Crystal  Space group  System  Method  Wavenumber of the lowest-lying optical phonon at the Brillouin zone centre (negative if imaginary) [cm⁻¹]
marcasite-type RuSb₂  -  +1.5% biaxial strain in the (100) plane, other dimensions held  DFT (PBEsol)  87.79
ordered Sn₀.₅Ge₀.₅O₂  I4₁md  +1.5% biaxial strain in the (001) plane  DFT (PBEsol)  123.8
NbS₂  -  two-dimensional crystal, +6% biaxial strain in its plane  DFT (PBEsol)  174.9
zinc-blende Si₀.₅Ge₀.₅  F4̄3m  +1% biaxial strain in the (001) plane  DFT (LDA)  405.7